DFT results

Crystal	Space group	Case	Method	Result
lanthanum gallium silicide LaGaSi	I41md, tetragonal	pair: Ga Si	a learned potential	cost of the cheapest exchange of two atoms by a learned potential, in cells that it relaxed and DFT didn't 0.03 eV; height of the lowest other order in the smallest cells, or in any if it lies clearly below the crystal, by a learned potential, in cells that it relaxed and DFT didn't 0.0 meV per atom
surface composed of H–Si–CH2–Si–Cl dimers	-	-	r2SCAN ΔSCF with a full core hole	Si 2p shift of the right atom 1.21 eV